Simulation summary

| Crystal | Space group | System | Method | Remark | Result |
|---|---|---|---|---|---|
| Mo (molybdenum) | Im-3m, no. 229 | freestanding 2.9-nm-thick (110)-oriented thin film, 13-monolayer film, J ∥ [1-1-1], 300 K | r²SCAN | not checked against measurements | ballistic conductance divided by width (Gb/W) 46.4 G₀/nm; Sharvin conductance per unit area 1.24 ×10¹⁵ S/m²; (G_bal/A)/(G_bal/A)_bulk 1.03; conductivity ratio σ/σ_bulk assuming equal, constant relaxation times 0.903 |
| NbAs | I41md | free-standing 0.59 nm thick (001) film, 4 atomic layers, unlike faces with the top one Nb-terminated, with 8.3 F atoms/nm² adsorbed in an ordered layer on the top face, 300 K, current along the more conductive in-plane <100> axis | PBEsol + non-self-consistent spin-orbit coupling on rescaled r2SCAN geometries | not checked against measurements; functionals differ widely on its moments | G_ball/W (ΔEF = -0.2 eV) 6.21 G₀/nm; G_ball/W (ΔEF = -0.1 eV) 6.10 G₀/nm; G_ball/W (ΔEF = +0.1 eV) 5.27 G₀/nm; G_ball/W (ΔEF = +0.2 eV) 3.71 G₀/nm |
| NiAl (nickel monoaluminide) | Pm-3m, no. 221 | freestanding 0.74-nm-thick (111)-oriented thin film, 9 atomic planes, Al termination on each side, ordered N adsorption on the top surface at 7.1 atoms nm⁻², [1-21] transport at 300 K | r²SCAN | not checked against measurements | G_ball/W (ΔEF = -0.2 eV) 4.79 G₀/nm; G_ball/W (ΔEF = -0.1 eV) 5.55 G₀/nm; G_ball/W (ΔEF = +0.1 eV) 5.02 G₀/nm; G_ball/W (ΔEF = +0.2 eV) 4.40 G₀/nm |
| MoP (molybdenum phosphide) | P-6m2, no. 187 | freestanding 2.39-nm-thick (0001)-oriented thin film, 15 atomic layers, Mo-terminated on both sides, T = 300 K, transport along [1-100] | RPBE on rescaled r2SCAN geometries | not checked against measurements | ballistic conductance divided by width (Gb/W) 19.1 G₀/nm; Sharvin conductance per unit area 0.617 ×10¹⁵ S/m²; (G_bal/A)/(G_bal/A)_bulk 1.03; conductivity ratio σ/σ_bulk assuming equal, constant relaxation times 0.683 |
| Rh | Fm-3m | free-standing 0.95 nm thick (100) film, 5 atomic layers, 300 K, current along [011] | PBEsol on rescaled r2SCAN geometries | not checked against measurements | G_ball/W (ΔEF = -0.2 eV) 23.3 G₀/nm; G_ball/W (ΔEF = -0.1 eV) 22.3 G₀/nm; G_ball/W (ΔEF = +0.1 eV) 23.6 G₀/nm; G_ball/W (ΔEF = +0.2 eV) 23.6 G₀/nm |
| Cu (copper) | Fm-3m, no. 225 | freestanding 0.62-nm-thick (111)-oriented thin film, slab of 3 atomic layers, ordered H adlayer (9 atoms/nm²) on the top surface, 300 K, transport along [1-21] | r²SCAN | not checked against measurements | ballistic conductance divided by width (Gb/W) 5.99 G₀/nm; Sharvin conductance per unit area 0.749 ×10¹⁵ S/m²; (G_bal/A)/(G_bal/A)_bulk 0.664; conductivity ratio σ/σ_bulk assuming equal, constant relaxation times 0.482; G_bal/G_bal,clean along the same crystal direction 0.629 |
| Ru (ruthenium metal) | P6_3/mmc, no. 194 | freestanding 2.99-nm-thick (0001)-oriented thin film, slab of 14 atomic layers, ordered O adlayer (7.9 atoms/nm²) on the top surface, 300 K, transport along [1-100] | r²SCAN | not checked against measurements; a slightly lower magnetic state may exist | ballistic conductance divided by width (Gb/W) 51.2 G₀/nm; Sharvin conductance per unit area 1.33 ×10¹⁵ S/m²; (G_bal/A)/(G_bal/A)_bulk 0.946; conductivity ratio σ/σ_bulk assuming equal, constant relaxation times 0.740; G_bal/G_bal,clean along the same crystal direction 0.903 |
| PtAl | P213 | free-standing 0.24 nm thick (100) film, 2 atomic layers, both faces Al/Pt-terminated and cut 0.92 Å above the next Al/Pt layer, 300 K, current along the less conductive in-plane <100> axis | RPBE on rescaled r2SCAN geometries | not checked against measurements | G_ball/W (ΔEF = -0.2 eV) 3.84 G₀/nm; G_ball/W (ΔEF = -0.1 eV) 3.93 G₀/nm; G_ball/W (ΔEF = +0.1 eV) 4.06 G₀/nm; G_ball/W (ΔEF = +0.2 eV) 4.11 G₀/nm |
| RuAl | Pm-3m | free-standing 0.78 nm thick (111) film, 9 atomic layers, both faces Al-terminated, with 6.5 Cl atoms/nm² adsorbed in an ordered layer on the top face, 300 K, current along [10-1] | RPBE on rescaled r2SCAN geometries | not checked against measurements | ballistic conductance divided by width (Gb/W) 6.28 G₀/nm; Sharvin conductance per unit area 0.620 ×10¹⁵ S/m²; (G_bal/A)/(G_bal/A)_bulk 0.467; conductivity ratio σ/σ_bulk assuming equal, constant relaxation times 0.290; G_bal/G_bal,clean along the same crystal direction 1.23 |
| Al (aluminum) | Fm-3m, no. 225 | freestanding 1.79-nm-thick (100)-oriented thin film, 9-monolayer film, J ∥ [001], 300 K | PBEsol on rescaled r2SCAN geometries | not checked against measurements | ballistic conductance divided by width (Gb/W) 33.5 G₀/nm; Sharvin conductance per unit area 1.43 ×10¹⁵ S/m²; (G_bal/A)/(G_bal/A)_bulk 0.927; conductivity ratio σ/σ_bulk assuming equal, constant relaxation times 0.892 |
| Al3Ti (titanium trialuminide) | I4/mmm, no. 139 | freestanding 0.23-nm-thick (112)-oriented thin film, D022 structure, 1 atomic layer, 300 K, current along [1-10] | RPBE on rescaled r2SCAN geometries | not checked against measurements | G_ball/W (ΔEF = -0.2 eV) 3.13 G₀/nm; G_ball/W (ΔEF = -0.1 eV) 2.66 G₀/nm; G_ball/W (ΔEF = +0.1 eV) 2.80 G₀/nm; G_ball/W (ΔEF = +0.2 eV) 2.96 G₀/nm |
| TiN (titanium mononitride) | Fm-3m, no. 225 | freestanding 1.8-nm-thick (110)-oriented thin film, 12-monolayer film, J ∥ [1-10], 300 K | r²SCAN | not checked against measurements; magnetic here, unlike the bulk, perhaps spuriously; functionals differ widely on its moments | G_ball/W (ΔEF = -0.2 eV) 16.5 G₀/nm; G_ball/W (ΔEF = -0.1 eV) 16.6 G₀/nm; G_ball/W (ΔEF = +0.1 eV) 18.9 G₀/nm; G_ball/W (ΔEF = +0.2 eV) 19.2 G₀/nm |
| Ir | Fm-3m | free-standing 3.08 nm thick (100) film, 16 atomic layers, 300 K, current along [001] | PBEsol on rescaled r2SCAN geometries | not checked against measurements | G_ball/W (ΔEF = -0.2 eV) 66.5 G₀/nm; G_ball/W (ΔEF = -0.1 eV) 68.1 G₀/nm; G_ball/W (ΔEF = +0.1 eV) 70.6 G₀/nm; G_ball/W (ΔEF = +0.2 eV) 70.0 G₀/nm |
| Pt (platinum) | Fm-3m, no. 225 | freestanding 1.18-nm-thick (100)-oriented thin film, 6-monolayer film, J ∥ [011], 300 K | PBEsol | not checked against measurements | G_ball/W (ΔEF = -0.2 eV) 27.5 G₀/nm; G_ball/W (ΔEF = -0.1 eV) 26.3 G₀/nm; G_ball/W (ΔEF = +0.1 eV) 21.6 G₀/nm; G_ball/W (ΔEF = +0.2 eV) 20.1 G₀/nm |
| Ag (elemental silver) | Fm-3m, no. 225 | freestanding 4.98-nm-thick (111)-oriented thin film, 21-monolayer film, J ∥ [10-1], 300 K | PBEsol + non-self-consistent spin-orbit coupling on rescaled r2SCAN geometries | not checked against measurements | ballistic conductance divided by width (Gb/W) 57.7 G₀/nm; Sharvin conductance per unit area 0.910 ×10¹⁵ S/m²; (G_bal/A)/(G_bal/A)_bulk 0.983; conductivity ratio σ/σ_bulk assuming equal, constant relaxation times 0.936 |
| Au (gold) | Fm-3m, no. 225 | freestanding 0.95-nm-thick (111)-oriented thin film, 4-monolayer film, J ∥ [1-21], 300 K | PBEsol + non-self-consistent spin-orbit coupling on rescaled r2SCAN geometries | not checked against measurements | G_ball/W (ΔEF = -0.2 eV) 10.5 G₀/nm; G_ball/W (ΔEF = -0.1 eV) 10.6 G₀/nm; G_ball/W (ΔEF = +0.1 eV) 10.9 G₀/nm; G_ball/W (ΔEF = +0.2 eV) 11.1 G₀/nm |
| TiSi2 | Fddd | free-standing 1.07 nm thick (001) film, with a the shortest axis and c the longest, 5 atomic layers, 300 K, current along [100] | RPBE on rescaled r2SCAN geometries | not checked against measurements; functionals differ widely on its moments | G_ball/W (ΔEF = -0.2 eV) 5.98 G₀/nm; G_ball/W (ΔEF = -0.1 eV) 5.85 G₀/nm; G_ball/W (ΔEF = +0.1 eV) 8.29 G₀/nm; G_ball/W (ΔEF = +0.2 eV) 9.58 G₀/nm |
| Nb (niobium metal) | Im-3m, no. 229 | freestanding 0.5-nm-thick (100)-oriented thin film, 3-monolayer film, J ∥ [011], 300 K | PBEsol + non-self-consistent spin-orbit coupling on rescaled r2SCAN geometries | not checked against measurements | G_ball/W (ΔEF = -0.2 eV) 8.67 G₀/nm; G_ball/W (ΔEF = -0.1 eV) 8.34 G₀/nm; G_ball/W (ΔEF = +0.1 eV) 5.62 G₀/nm; G_ball/W (ΔEF = +0.2 eV) 4.44 G₀/nm |
| TaP (tantalum phosphide) | I4_1md, no. 109 | freestanding 1.74-nm-thick (112)-oriented thin film, asymmetric slab of 16 atomic layers, Ta-terminated top surface, T = 300 K, transport along [1-10] | PBEsol + non-self-consistent spin-orbit coupling on rescaled r2SCAN geometries | not checked against measurements; functionals differ widely on its moments | G_ball/W (ΔEF = -0.2 eV) 3.20 G₀/nm; G_ball/W (ΔEF = -0.1 eV) 3.80 G₀/nm; G_ball/W (ΔEF = +0.1 eV) 3.00 G₀/nm; G_ball/W (ΔEF = +0.2 eV) 3.37 G₀/nm |
| AlIr | Pm-3m, no. 221 | freestanding 0.64-nm-thick (110)-oriented thin film, slab of 3 atomic layers, ordered Cl adlayer (7.9 atoms/nm²) on the top surface, 300 K, transport along [001] | RPBE on rescaled r2SCAN geometries | not checked against measurements; the adsorbed atoms are so close that they probably repel and overlap | ballistic conductance divided by width (Gb/W) 6.98 G₀/nm; Sharvin conductance per unit area 0.842 ×10¹⁵ S/m²; (G_bal/A)/(G_bal/A)_bulk 2.44; conductivity ratio σ/σ_bulk assuming equal, constant relaxation times 2.10; G_bal/G_bal,clean along the same crystal direction 0.808 |
| TaN | P-6m2 | free-standing 0.72 nm thick (0001) film, 5 atomic layers, both faces Ta-terminated, with 6.7 N atoms/nm² adsorbed in an ordered layer on the top face, 300 K, current along [1-100] | r²SCAN | not checked against measurements | ballistic conductance divided by width (Gb/W) 6.44 G₀/nm; Sharvin conductance per unit area 0.691 ×10¹⁵ S/m²; (G_bal/A)/(G_bal/A)_bulk 19.3; conductivity ratio σ/σ_bulk assuming equal, constant relaxation times 15.6 |
| NiSi (nickel monosilicide) | Pnma, no. 62 | freestanding 3-nm-thick (010)-oriented thin film, 18-monolayer film, J ∥ [001], 300 K | PBEsol on rescaled r2SCAN geometries | not checked against measurements | G_ball/W (ΔEF = -0.2 eV) 16.1 G₀/nm; G_ball/W (ΔEF = -0.1 eV) 15.7 G₀/nm; G_ball/W (ΔEF = +0.1 eV) 16.9 G₀/nm; G_ball/W (ΔEF = +0.2 eV) 17.5 G₀/nm |
| CoAl (cobalt aluminide) | Pm-3m, no. 221 | freestanding 1.2-nm-thick (110)-oriented thin film, slab of 6 atomic layers, ordered F adlayer (8.9 atoms/nm²) on the top surface, 300 K, transport along [001] | PBEsol | not checked against measurements | ballistic conductance divided by width (Gb/W) 9.15 G₀/nm; Sharvin conductance per unit area 0.592 ×10¹⁵ S/m²; (G_bal/A)/(G_bal/A)_bulk 1.22; conductivity ratio σ/σ_bulk assuming equal, constant relaxation times 0.780; G_bal/G_bal,clean along the same crystal direction 0.883 |
| MoSi2 | I4/mmm | free-standing 1.17 nm thick (001) film, 9 atomic layers, both faces Si-terminated and cut 1.29 Å above the next Mo layer, with 9.7 O atoms/nm² adsorbed in an ordered layer on the top face, 300 K, current along [010] | r²SCAN | not checked against measurements; partly reconstructed from the ideal cut | ballistic conductance divided by width (Gb/W) 3.76 G₀/nm; Sharvin conductance per unit area 0.248 ×10¹⁵ S/m²; (G_bal/A)/(G_bal/A)_bulk 2.29; conductivity ratio σ/σ_bulk assuming equal, constant relaxation times 1.70; G_bal/G_bal,clean along the same crystal direction 1.11 |